First-principles data

| crystal | symmetry | system | method | cleavage energy [J m⁻²] |
|---|---|---|---|---|
| orthorhombic GeS | Pnma | sheet, 1 layer | rVV10 | 0.52 |